Relaxed structures from a DFT study of the aqueous cleavage of the Si-O bond of Si(OSiH3)F2-OSiH3 (a cluster model of SiO2) by water; 4 further explicit waters

They can include metastable forms and fragments. Learned potentials proposed many of the starting structures.

The reactants' complex (2 F, 16 H, 7 O and 3 Si atoms, singlet), relaxed in B3LYP-D4 in a continuum of water:
28
pbc="F F F"
F -0.796 -1.32 0.571
Si -1.597 -1.095 -0.789
F -2.669 -2.285 -0.78
O -0.651 -1.327 -2.051
Si 0.319 -0.775 -3.275
O -2.421 0.268 -0.764
Si -2.584 1.895 -1.022
O 0.546 1.073 -0.482
O -0.041 1.745 2.105
O 1.983 -2.07 2.183
O 2.641 -0.589 -0.011
O 0.191 -0.545 3.566
H 1.732 -0.847 -2.846
H -0.053 0.612 -3.624
H 0.098 -1.669 -4.433
H -2.21 2.623 0.21
H -1.734 2.315 -2.156
H -4.009 2.136 -1.338
H 0.873 1.816 -1.01
H 1.335 0.488 -0.338
H -0.938 2.109 2.112
H 0.144 1.54 1.153
H 2.746 -2.234 2.756
H 2.42 -1.151 0.776
H 2.728 -1.209 -0.75
H 0.09 0.304 3.062
H 1.36 -1.525 2.73
H 0.497 -0.282 4.447

The products' complex (2 F, 16 H, 7 O and 3 Si atoms, singlet), relaxed in B3LYP-D4 in a continuum of water:
28
pbc="F F F"
F 0.137 -3.669 -1.192
Si -0.287 -2.185 -0.769
F -1.857 -2.109 -1.07
O 0.47 -1.153 -1.71
Si 1.514 -0.408 -2.745
O -1.546 1.066 -0.087
Si -2.546 1.2 -1.395
O -0.002 -2.017 0.797
O 0.563 0.645 3.647
O 2.051 -0.205 1.463
O -1.491 -0.459 2.171
O 1.001 1.785 -0.122
H 2.775 -0.112 -2.031
H 0.884 0.836 -3.232
H 1.78 -1.321 -3.881
H -3.801 0.501 -1.041
H -1.948 0.591 -2.607
H -2.845 2.626 -1.69
H -0.62 -1.438 1.385
H -0.592 1.368 -0.136
H 1.221 0.418 2.951
H 0.56 1.613 3.686
H 1.5 -0.98 1.22
H 2.972 -0.504 1.422
H -1.647 0.179 1.434
H -0.842 -0.007 2.765
H 1.135 2.627 0.337
H 1.461 1.111 0.434

An intermediate (2 F, 16 H, 7 O and 3 Si atoms, singlet), relaxed in B3LYP-D4 in a continuum of water:
28
pbc="F F F"
F -0.241 -0.86 0.253
Si 0.803 0.116 1.228
F 1.866 1.092 2.16
O -0.149 1.45 0.868
Si -0.073 3.008 1.435
O 0.437 -0.792 2.57
Si -0.572 -2.062 2.855
O -0.908 -2.539 -1.748
O -0.602 -0.309 -3.015
O 2.059 -0.304 0.193
O 1.863 0.073 -2.493
O -1.794 1.225 -1.353
H 1.174 3.684 1.007
H -0.192 3.05 2.911
H -1.231 3.711 0.833
H -0.446 -2.396 4.295
H -1.984 -1.709 2.567
H -0.193 -3.252 2.054
H -0.701 -2.108 -0.892
H -1.819 -2.861 -1.664
H -0.789 -1.232 -2.621
H 0.409 -0.151 -2.853
H -1.093 0.351 -2.393
H 2.91 0.08 0.453
H 1.958 -0.105 -1.521
H 2.438 -0.572 -2.934
H -1.906 2.143 -1.647
H -1.223 1.27 -0.548

An intermediate (2 F, 16 H, 7 O and 3 Si atoms, singlet), relaxed in B3LYP-D4 in a continuum of water:
28
pbc="F F F"
F 1.79 -0.077 -2.267
Si 1.128 -0.734 -0.927
F 1.108 -2.252 -1.698
O -0.531 -0.682 -0.821
Si -1.691 -1.629 -1.554
O 2.015 -1.292 0.339
Si 2.531 -2.768 0.87
O -2.303 2.984 0.071
O 0.014 2.887 -1.335
O -1.697 0.643 1.381
O 1.275 0.941 -0.193
O 0.777 1.222 2.354
H -1.507 -1.631 -3.022
H -1.658 -3.012 -1.029
H -2.989 -1.004 -1.212
H 1.387 -3.696 1.033
H 3.517 -3.353 -0.07
H 3.178 -2.547 2.184
H -0.861 2.968 -0.867
H -2.316 3.722 0.7
H 0.78 1.703 -0.655
H -0.204 2.68 -2.257
H -2.178 2.175 0.623
H -1.315 0.141 0.627
H 1.143 1.031 0.806
H -2.384 0.073 1.759
H -0.174 0.98 2.254
H 1.166 0.526 2.906

An intermediate (2 F, 16 H, 7 O and 3 Si atoms, singlet), relaxed in B3LYP-D4 in a continuum of water:
28
pbc="F F F"
F -0.372 -2.896 -0.293
Si -0.148 -1.258 -0.573
F 1.46 -1.46 -0.746
O -1.101 -1.222 -1.914
Si -2.066 -2.256 -2.769
O 0.188 0.586 -0.996
Si -0.591 1.463 -2.214
O 2.07 1.713 0.249
O -0.699 -0.836 0.913
O -1.035 1.661 1.864
O 0.951 -1.342 3.098
O 1.519 1.303 2.856
H -3.14 -2.8 -1.904
H -2.662 -1.467 -3.87
H -1.264 -3.37 -3.328
H -2.048 1.46 -1.984
H -0.058 2.837 -2.065
H -0.246 0.937 -3.549
H -0.15 1.718 2.29
H 2.924 1.319 0.012
H -0.833 0.123 1.138
H 1.996 1.696 3.602
H 0.967 1.047 -0.477
H -1.058 2.394 1.23
H 0.342 -1.304 2.325
H 1.966 1.566 1.227
H 1.427 0.334 3.05
H 1.661 -1.946 2.828
